First-principles data

Task: estimate the mBJ result for Cu2CdSnTe4 in I-42m.
Answer: calculated bandgap energy 0.3 eV

Task: estimate the PBEsol result for Ca2La3YO8 in Amm2, no. 38.
Answer: me* 0.63 m₀

Q: What does HSEsol give for ScIr2Cd in Fm-3m, no. 225?
A: The DOS within ~0.2 eV of EF is 0.360 states/eV per atom and the Fermi velocity averaged over the Fermi surface is 8.712 10⁵ m/s.

Task: estimate the AM05 result for AgZnAsO4 in I-4.
Answer: calculated lowest direct band-gap energy E_dir 1.369 eV

Task: estimate the GW (G₀W₀@r2SCAN) result for Na4CdAs2 in R-3m (+2.4% biaxial strain in the (0001) plane).
Answer: calculated lowest direct band-gap energy E_dir 1.579 eV

Q: What does rMS-RPBEl give for SbSe2 in C2, no. 5?
A: The mh* (harmonic average over directions) is 0.260 m₀.

Q: What does optPBE-vdW give for ReRuFeAl in F-43m?
A: The min. optical phonon freq. at Γ (imag. as negative) is 118.0 cm⁻¹.

Experiment gives SiSe2 (phase not stated) a band gap of 2.4 eV.
Task: estimate the HSE06+D3 result for silicon(IV) selenide in P-3m1, no. 164.
Answer: calculated bandgap energy 1.1 eV